Simulation summary

hydroxylated α-cristobalite SiO2(101) with 4.9 single silanols per nm², reaction O-H* + Co(acac)3 → O-Co(acac)2* + Hacac (first ligand exchange), 1.63 nm² cell by rev-vdW-DF2//r2SCAN+rVV10 (remark: r2SCAN+rVV10 missed its lab check on barriers; the saddle may be that of another motion) -> overall energy barrier including desorption (largest rise from any state to a later one) 1.68 eV
six-coordinate site of α-AlF3(01-12), ligand transfer F* + SiHCl(CH3)2 → Cl* + SiHF(CH3)2, which hands Cl to a top Al atom (originally bonded to 6 F), 1.92 nm² cell by r2SCAN+rVV10 (remark: this method missed its lab check on barriers; a lower path may exist; a more strongly bound state lies off this path; the barrier may be largely the molecule's release from another site; the saddle may be that of another motion) -> overall barrier including desorption (largest rise from any state to a later one) 1.56 eV